Crystal  Space group  Case  Theory  Remark  Highest phonon wavenumber at q = 0 (without LO–TO splitting) [cm⁻¹]
rhombohedral PbZn₅  R32  keeping the Ni₅Pb lattice  DFT-PBEsol  without LO-TO splitting  290